Calculated properties

Compound  Space group  Method  Result
Pd₁₂Ca₂Si₇  P3̄  DFT (r2SCAN)  450 nm reflectance 51 %; 550 nm reflectance 51 %; 633 nm reflectance 56 %; 650 nm reflectance 57 %
MnMg₂LaN₄  Pmn2₁  DFT (r2SCAN)  electron DOS effective mass 1.9 m_e; effective density of states in the conduction band at 300 K 6.5e+19 per cm³; gap to the next-higher conduction band in the same spin channel 0.26 eV; separation between the spin-up and spin-down conduction band minima 0.59 eV; effective mass (holes) 2.8 m_e; density of states effective mass of holes 5.6 m_e
Cu₃BaSi₂  C2/m  DFT (r2SCAN)  average Bader charge of Ba 1.18 e; average Bader charge of Cu -0.17 e; average Bader charge of Si -0.34 e
GaFeTeO₆  P3̄1c  r2SCAN+U  5s-projected electron count per Te site in the occupied bands 0.7; centre of gravity of the occupied Te 5s states with respect to the top of the valence band -9.55 eV; 5p-projected electron count per Te site in the occupied bands 1.2; centre of gravity of the occupied Te 5p states with respect to the top of the valence band -5.31 eV; 2p-projected electron count per O site in the occupied bands 5.0; centre of gravity of the occupied O 2p states with respect to the top of the valence band -2.58 eV
Ni₃Mg₂P  R3̄m  DFT (r2SCAN)  colour parameter L* 80; a* value 1; CIE 1976 b* coordinate 9; CIELAB chroma C* 9
OsTaTe₄  Pmn2₁  r2SCAN+rVV10  plasma frequency ω_p 1.63 eV; r.m.s. Fermi speed 2.81 ×10⁵ m/s; ρλ 56.3 ×10⁻¹⁶ Ω m²; lowest plasma frequency ω_p 0.80 eV; largest principal plasma frequency 2.48 eV; ρ_0λ along the best axis 26.4 ×10⁻¹⁶ Ω m²
pirquitasite (silver zinc tin sulfide)  I4̄  DFT (r2SCAN)  conduction-band effective mass parallel to the ab plane 0.18 m_e; effective electron mass in the c direction 0.16 m_e
PuLa₂Li₃Se₆  C2/m  r2SCAN+rVV10  N_V (300 K) 6.9e+20 per cm³; spacing between the uppermost valence band and the next one of like spin 0.09 eV; energy distance to the opposite-spin VBM 0.88 eV